Simulation summary

*CH3CH2I → *CH2CH2I + *H over Ru(0001) by r2SCAN+rVV10//rev-vdW-DF2 (remark: the same calculation in rev-vdW-DF2 missed its lab check; the saddle is mainly another motion than the bond's breaking; a reactant or product has no intact minimum; further bonds break past the saddle) => activation energy from the adsorbed reactant 0.13 eV, energy of the activated complex relative to the reactant in the gas phase -1.51 eV